DFT results

Compound	Method	Remark	log10(k$_{f}$/s⁻¹) at 200 °C	log10(k$_{f}$/s⁻¹) at 300 °C	log10(k$_{f}$/s⁻¹) at 400 °C	log10 of the site-normalized backward rate constant in s⁻¹ at unit coverages, 300 °C	log10 of the reactive sticking coefficient at 300 °C
SiHBr$_{3}$(a) → SiHBr$_{2}$(a) + Br(a) on the Mo(110) facet	harmonic transition-state theory on optB88-vdW//rev-vdW-DF2	the same calculation in rev-vdW-DF2 missed its lab check on barriers; it probably has a faster way to split	12.6	12.6	12.6	-9.1	0.0